Computed values

crystal & symmetry & method & result \\
\hline
Al4 Co1 Cu1 Ni2 & R-3m, #166 & r2SCAN & magnetic moment 0.0 Bohr magnetons per atom \\
Ho2 Sb5 & P2$_1$/m, #11 & r²SCAN+rVV10 & unscreened Drude plasma energy 1.87 eV; lowest of the three principal unscreened plasma energies 0.92 eV; energy of the lowest plasmon mode 15.46 eV; solar absorptance α$_s$ (opaque) 44 %; visible light transmittance of a 10 nm film 19 %; spectral width of the indefinite-permittivity range 0.00 eV \\
Ag1 Cl5 Na1 Pu1 & C2/c, #15 & r²SCAN+rVV10 & μ$_{0M}$ 0.26 T \\
N3 Ra1 Re1 & C2/c, #15 & r2SCAN & mean atoms-in-molecules (AIM) basin volume for Ra 29.1 Å3; mean atoms-in-molecules (AIM) basin volume for Re 13.9 Å3; mean atoms-in-molecules (AIM) basin volume for N 18.7 Å3 \\
BaAg2Bi2 & P21/m & r²SCAN+rVV10 & average interband dielectric loss factor ε″ over the 800–2500 nm band 16 \\
Cl6 Pu1 Sr1 & R-3, #148 & r²SCAN+U & mean atoms-in-molecules (AIM) basin volume for Sr 19.5 Å3; mean atoms-in-molecules (AIM) basin volume for Pu 18.0 Å3; mean atoms-in-molecules (AIM) basin volume for Cl 34.8 Å3 \\
Br1 H1 O1 Ra1 & Pnma, #62 & r2SCAN & energy separation between the two highest valence bands 0.09 eV \\
C$_{28}$H$_{46}$Mn & P-1, #2 & r²SCAN+rVV10 & volume 8 Å^3/atom \\
Cu4 Pd5 Ti1 & P4/mmm, #123 & r2SCAN & imaginary dielectric function ε$_2$ (interband only) at 3 eV 13; imaginary dielectric function ε$_2$ (interband only) at 5 eV 6.9 \\
B1 Ga1 Pt3 & R32, #155 & r2SCAN & computed E$_{gap}$ 0.0 eV \\
I4 K1 Mn1 Rb1 & P2$_1$/m, #11 & r²SCAN+U+rVV10 & NN Mn–I separation 2.70 Å; NN K–I separation 3.51 Å; NN Rb–I separation 3.61 Å \\
Pd6 V1 Zn5 & Cmmm, #65 & r2SCAN & vanadium 3d density of states at the Fermi energy per eV per vanadium atom 1.18; palladium 4d density of states at the Fermi energy per eV per palladium atom 0.13; zinc 3d density of states at the Fermi energy per eV per zinc atom 0.007 \\
Ca7Sn3N2 & Cmmm & r2SCAN & compression modulus 51 GPa \\
Ba2 Ga1 La1 S5 & Cmc2$_1$, #36 & r²SCAN+rVV10 & pressure derivative of the band gap -31.0 meV/GPa; computed hydrostatic deformation potential of the gap (dE_g/dlnV) 1.35 eV; computed slope of the minimum direct gap vs. ln(V/V$_0$) 1.35 eV; bulk modulus of elasticity 43.5 GPa \\
Sc3Ir & Immm & r2SCAN & volume 20 Å^3/atom \\
Dy1 Ge2 Ir1 & Immm, #71 & r2SCAN & ħω_p 3.28 eV; v$_F$,rms 5.32 ×10⁵ m/s; λ × ρ$_0$ 25.9 ×10⁻¹⁶ Ω m²; lowest plasma frequency ω$_p$ 2.30 eV; highest plasma frequency ω$_p$ in any direction 4.59 eV; ρλ along the most favorable axis 13.4 ×10⁻¹⁶ Ω m² \\